Calculated properties

[r2SCAN+rVV10] K3Hg4F12 in Im-3: ρ_calc = 5.66 g/cc, formation energy ΔE_cp relative to the most competing phases = 31 meV per atom, energy of cohesion = 2.88 eV per atom, total DOS at the Fermi energy = 0.29 per eV per atom
[r2SCAN+U] cubic AlFeSr2O6 in Fm-3m: ρ_calc = 5.44 g/cc, formation energy ΔE_cp relative to the most competing phases = 59 meV per atom, total DOS at the Fermi energy = 0.07 per eV per atom